DFT results

baddeleyite-type hafnium dioxide, S atom occupying an O lattice site adjacent to a Ti atom occupying a Hf lattice site, charge -2, spin 1, on the O site with 3 Hf at a mean 2.08 Å, about C1 symmetry, nucleus: O with 3 Hf at 2.09 to 2.21 Å and 1 Ti at 2.16 Å, 2.16 Å from the atom with the most spin | r2SCAN on HSE06 geometries (remark: in a test radical the isotropic part was over 25% off the all-electron value) | isotropic ¹⁷O hyperfine coupling a: -0.90 MHz | axial ¹⁷O hyperfine coupling b (A∥ = a + 2b): -1.47 MHz
alpha-quartz silicon dioxide (P3221), B atom occupying a Si lattice site adjacent to a Zr atom occupying a Si lattice site, charge 0, spin 1/2, about C1 symmetry, nucleus: O with 1 B at 1.49 Å and 1 Si at 1.64 Å, 2.09 Å from the atom with the most spin | HSE06 | isotropic ¹⁷O hyperfine coupling a: -34.2 MHz | axial ¹⁷O hyperfine coupling b (A∥ = a + 2b): -64.2 MHz | quadrupole coupling eQVzz/h of ¹⁷O: 7.79 MHz | field-gradient asymmetry η: 0.43 | net spin on the atom (in its Voronoi cell): 0.379 electrons | net s spin on the atom (in its PAW sphere): 0.007 electrons
monoclinic zirconium oxide, Al atom occupying a Zr lattice site adjacent to interstitial F, charge -1, spin 1/2, about C1 symmetry, nucleus: O with 3 Zr at 2.06 to 2.15 Å, 2.49 Å from the atom with the most spin | PBEsol on HSE06 geometries (remark: this charge is never the stable one) | isotropic ¹⁷O hyperfine coupling a: -4.61 MHz | axial ¹⁷O hyperfine coupling b (A∥ = a + 2b): -8.22 MHz | quadrupole coupling eQVzz/h of ¹⁷O: -0.78 MHz | net spin on the atom (in its Voronoi cell): 0.050 electrons
alpha-aluminium oxide (R-3c), vanadium atom occupying an Al lattice site, charge -1, spin 3/2, about C3 symmetry, nucleus: O with 3 Al at 1.81 to 1.96 Å and 1 V at 2.08 Å, 2.08 Å from the atom with the most spin, mean of 3 alike | r2SCAN on HSE06 geometries (remark: in a test radical the isotropic part was over 25% off the all-electron value) | isotropic ¹⁷O hyperfine coupling a: -0.85 MHz | axial ¹⁷O hyperfine coupling b (A∥ = a + 2b): 0.54 MHz
β-gallia, Ca atom occupying a Ga lattice site adjacent to a Fe atom occupying a Ga lattice site, charge +1, spin 3/2, on the Ga site with 6 O at a mean 2.00 Å and the Ga site with 6 O at a mean 2.00 Å, about C1 symmetry, nucleus: O with 1 Fe at 1.87 Å and 2 Ga at 1.89 to 1.93 Å, 1.87 Å from the atom with the most spin | DD-PBE0 on HSE06 geometries (remark: the ground state is unsure) | isotropic ¹⁷O hyperfine coupling a: -6.88 MHz | axial ¹⁷O hyperfine coupling b (A∥ = a + 2b): -4.29 MHz | quadrupole coupling eQVzz/h of ¹⁷O: 7.50 MHz | net spin on the atom (in its Voronoi cell): 0.028 electrons
cubic Y2O3 (Ia-3), F on O's site next to Zr on Y's site, charge -1, spin 1/2, on the Y site with 6 O at a mean 2.28 Å, about C1 symmetry, nucleus: O with 4 Y at 2.22 to 2.30 Å, 4.07 Å from the atom with the most spin | PBEsol on HSE06 geometries | isotropic ¹⁷O hyperfine coupling a: -14.6 MHz | axial ¹⁷O hyperfine coupling b (A∥ = a + 2b): -3.24 MHz | quadrupole coupling eQVzz/h of ¹⁷O: 0.91 MHz | net spin on the atom (in its Voronoi cell): 0.064 electrons
B4 zinc(II) oxide, Li atom occupying a Zn lattice site adjacent to a S atom occupying an O lattice site, charge 0, spin 1/2, about Cs symmetry, nucleus: O with 1 Li at 1.88 Å and 3 Zn at 1.94 to 1.95 Å, 3.17 Å from the atom with the most spin | r2SCAN on HSE06 geometries (remark: this charge is never the stable one; in a test radical the isotropic part was over 25% off the all-electron value) | isotropic ¹⁷O hyperfine coupling a: -12.3 MHz | axial ¹⁷O hyperfine coupling b (A∥ = a + 2b): -10.2 MHz
HfZrO4 (Pc), N on O's site next to Ta on Hf's site, polar orthorhombic phase, Hf and Zr in alternate (001) planes, charge -1, spin 1/2, on the O site with 2 Hf and 2 Zr at a mean 2.19 Å, about C1 symmetry, nucleus: O with 1 Ta at 2.07 Å, 1 Zr at 2.13 Å and 1 Hf at 2.15 Å, 2.07 Å from the atom with the most spin | DD-PBE0 on HSE06 geometries | isotropic ¹⁷O hyperfine coupling a: 4.03 MHz | axial ¹⁷O hyperfine coupling b (A∥ = a + 2b): -2.70 MHz | quadrupole coupling eQVzz/h of ¹⁷O: 2.35 MHz | net spin on the atom (in its Voronoi cell): 0.033 electrons
MgO (Fm-3m), Pt on Mg's site, charge -1, spin 1/2, about D4h symmetry, nucleus: O with 5 Mg at 1.99 to 2.13 Å and 1 Pt at 2.25 Å, 2.25 Å from the atom with the most spin, mean of 4 alike | PBEsol on HSE06 geometries | isotropic ¹⁷O hyperfine coupling a: -61.2 MHz | axial ¹⁷O hyperfine coupling b (A∥ = a + 2b): -12.4 MHz | quadrupole coupling eQVzz/h of ¹⁷O: -2.75 MHz | net spin on the atom (in its Voronoi cell): 0.078 electrons
rutile germanium oxide, Au atom occupying a Ge lattice site, charge -1, spin 1, about D2h symmetry, nucleus: O with 2 Ge at 1.82 to 1.84 Å and 1 Au at 2.08 Å, 2.08 Å from the atom with the most spin, mean of 4 alike | r2SCAN on HSE06 geometries (remark: in a test radical the isotropic part was over 25% off the all-electron value) | isotropic ¹⁷O hyperfine coupling a: -51.3 MHz | axial ¹⁷O hyperfine coupling b (A∥ = a + 2b): -13.5 MHz
HfSiO4 (I41/amd), Co on Hf's site, charge -1, spin 2, about C2v symmetry, nucleus: O with 1 Si at 1.59 Å and 1 Hf at 2.01 Å, 2.64 Å from the atom with the most spin, mean of 2 alike | HSE06 | isotropic ¹⁷O hyperfine coupling a: -1.01 MHz | axial ¹⁷O hyperfine coupling b (A∥ = a + 2b): -1.22 MHz | quadrupole coupling eQVzz/h of ¹⁷O: -3.44 MHz | field-gradient asymmetry η: 0.01 | net spin on the atom (in its Voronoi cell): 0.015 electrons | net s spin on the atom (in its PAW sphere): 0.001 electrons
zirconium orthosilicate (I41/amd), Y atom occupying a Zr lattice site, charge 0, spin 1/2, about C1 symmetry, nucleus: O with 1 Si at 1.64 Å and 2 Zr at 2.16 to 2.28 Å, 2.69 Å from the atom with the most spin | r2SCAN on HSE06 geometries (remark: the defect's images may have set the spin's place; in a test radical the isotropic part was over 25% off the all-electron value) | isotropic ¹⁷O hyperfine coupling a: -5.30 MHz | axial ¹⁷O hyperfine coupling b (A∥ = a + 2b): -2.98 MHz
rutile titania, Rh atom occupying a Ti lattice site, charge 0, spin 1/2, about C2h symmetry, nucleus: O with 3 Ti at 1.94 to 1.98 Å, 4.08 Å from the atom with the most spin, mean of 4 alike, the lower in isotropic coupling's size of 2 such | r2SCAN on HSE06 geometries (remark: in a test radical the isotropic part was over 25% off the all-electron value) | isotropic ¹⁷O hyperfine coupling a: -0.75 MHz | axial ¹⁷O hyperfine coupling b (A∥ = a + 2b): -0.74 MHz